Calculated properties

Crystal  System  Theory  Remark  Result
InGaZnO4 quenched into the amorphous state at 270 K ps⁻¹  In atom (with a share of the trapped electrons; neighbours O at 2.07, 2.17 and 2.43 Å; nearest metal Zn at 2.87 Å; 2.94 Å from the defect) at an O vacancy holding one H (charge -1; as H on metal; the missing O was bonded to 1 In, 1 Ga and 2 Zn; nearest metals Ga at 1.9 Å, Zn at 2.4 Å, Zn at 2.5 Å, In at 2.9 Å and Ga at 3.4 Å)  LAK on r2SCAN geometries  such values missed their lab check, which had only other elements; a learned potential made the glass; it may ionize in a larger cell; metals trap two of the electrons, and in HSE06 such forms are almost never as stable as charge +1  ¹¹⁵In quadrupolar coupling constant C_Q -446 MHz; EFG asymmetry parameter η 0.81
amorphous In-Ga oxide (In:Ga = 3:1)  In atom (bonded to 5 O; 3.98 Å from the defect) at an O vacancy holding one H (charge +1; as H on metal; the missing O was bonded to 1 In and 2 Ga; nearest metals Ga at 2.1 Å, In at 2.3 Å, Ga at 2.7 Å, Ga at 3.3 Å and In at 3.5 Å)  HSE06 on r2SCAN geometries  such values missed their lab check, which had only other elements; a learned potential made the glass  ¹¹⁵In quadrupolar coupling constant C_Q -275 MHz
amorphous In-Zn oxide (In:Zn = 1:3)  In atom (bonded to 6 O; 3.00 Å from the defect) at interstitial H (charge -1; as a hydroxyl; nearest metals In at 2.4 Å, Zn at 2.5 Å, Zn at 2.6 Å, Zn at 2.8 Å and Zn at 2.9 Å)  r²SCAN  such values missed their lab check, which had only other elements; a learned potential made the glass; it may ionize in a larger cell; metals trap two of the electrons, and in HSE06 such forms are almost never as stable as charge +1; includes a lasting rearrangement of the glass  ¹¹⁵In quadrupolar coupling constant C_Q 172 MHz; EFG asymmetry parameter η 0.22
a-InGaZnO (In:Ga:Zn = 10:1:1)  In atom (bonded to 5 O; 3.02 Å from the defect) at interstitial H (charge +1; as a hydroxyl; nearest metals In at 2.7 Å, In at 2.7 Å, In at 2.8 Å, In at 2.8 Å and In at 2.9 Å)  r²SCAN  such values missed their lab check, which had only other elements; a learned potential made the glass  ¹¹⁵In quadrupolar coupling constant C_Q -102 MHz; EFG asymmetry parameter η 0.70
a-InGaZnO (In:Ga:Zn = 4:2:3)  In atom (bonded to 5 O; 3.68 Å from the defect) at interstitial H (charge -1; as a hydroxyl; nearest metals Zn at 2.3 Å, Zn at 2.5 Å, Zn at 2.7 Å, In at 2.7 Å and In at 2.8 Å)  HSE06 on r2SCAN geometries  such values missed their lab check, which had only other elements; a learned potential made the glass; it may ionize in a larger cell; metals trap two of the electrons, and in HSE06 such forms are almost never as stable as charge +1  ¹¹⁵In quadrupolar coupling constant C_Q 122 MHz
a-In-Zn-O (cation ratio In:Zn = 2:1)  In atom (bonded to 6 O at 2.07 to 2.27 Å), quenched structure 1, no defects  r²SCAN  such values missed their lab check, which had only other elements; a learned potential made the glass  ¹¹⁵In quadrupolar coupling constant C_Q -121 MHz; EFG asymmetry parameter η 0.86
a-InGaZnO (In:Ga:Zn = 1:2:1)  In atom (bonded to 5 O; 3.45 Å from the defect) at interstitial H (charge -1; as H on metal; nearest metals Zn at 1.7 Å, Ga at 1.9 Å, Zn at 2.6 Å, Ga at 2.9 Å and In at 3.0 Å)  r²SCAN  such values missed their lab check, which had only other elements; a learned potential made the glass; usually not the lowest form at this charge; includes a lasting rearrangement of the glass; the sign means little, as η is near 1  ¹¹⁵In quadrupolar coupling constant C_Q -101 MHz; EFG asymmetry parameter η 0.92
a-InGaZnO (In:Ga:Zn = 4:1:1)  In atom (bonded to 5 O; 3.85 Å from the defect) at an O vacancy (charge +2; the missing O was bonded to 3 In and 1 Ga; nearest metals Ga at 2.1 Å, In at 2.5 Å, In at 2.5 Å, In at 2.6 Å and Zn at 2.8 Å)  r²SCAN  such values missed their lab check, which had only other elements; a learned potential made the glass; the sign means little, as η is near 1  ¹¹⁵In quadrupolar coupling constant C_Q -373 MHz; EFG asymmetry parameter η 0.93
a-InGaZnO (In:Ga:Zn = 2:3:1)  In atom (bonded to 5 O; to 6 O without the defect; 2.67 Å from the defect) at an O vacancy (charge +2; the missing O was bonded to 1 In, 2 Ga and 1 Zn; nearest metals Ga at 1.9 Å, Ga at 2.2 Å, Zn at 2.3 Å, In at 2.7 Å and Ga at 3.0 Å)  HSE06 on r2SCAN geometries  such values missed their lab check, which had only other elements; a learned potential made the glass  ¹¹⁵In quadrupolar coupling constant C_Q -150 MHz
a-In2O3  In atom (bonded to 6 O; 2.51 Å from the defect) at interstitial H (charge -1; as a hydroxyl; nearest metals In at 2.4 Å, In at 2.5 Å, In at 2.6 Å, In at 2.8 Å and In at 3.1 Å)  HSE06 on r2SCAN geometries  such values missed their lab check, which had only other elements; a learned potential made the glass; the structure isn't a minimum in HSE06; metals trap two of the electrons, and in HSE06 such forms are almost never as stable as charge +1; includes a lasting rearrangement of the glass  ¹¹⁵In quadrupolar coupling constant C_Q 209 MHz
a-InGaZnO (In:Ga:Zn = 3:1:2)  In atom (bonded to 5 O at 2.03 to 2.40 Å), quenched structure 1, no defects  r²SCAN  such values missed their lab check, which had only other elements; a learned potential made the glass  ¹¹⁵In quadrupolar coupling constant C_Q -357 MHz; EFG asymmetry parameter η 0.37
a-In-Ga-O (cation ratio In:Ga = 1:1)  In atom (bonded to 6 O; 3.98 Å from the defect) at an O vacancy holding two H (charge 0; as two H on metals; the missing O was bonded to 1 In and 2 Ga; nearest metals Ga at 1.9 Å, Ga at 2.0 Å, In at 2.2 Å, In at 3.5 Å and Ga at 3.7 Å)  r²SCAN  such values missed their lab check, which had only other elements; a learned potential made the glass  ¹¹⁵In quadrupolar coupling constant C_Q -220 MHz; EFG asymmetry parameter η 0.46
amorphous In-Ga-Zn oxide (In:Ga:Zn = 1:3:2)  In atom (bonded to 6 O at 2.09 to 2.43 Å), defect-free, quenched sample 2  r²SCAN  such values missed their lab check, which had only other elements; a learned potential made the glass  ¹¹⁵In quadrupolar coupling constant C_Q -191 MHz; EFG asymmetry parameter η 0.31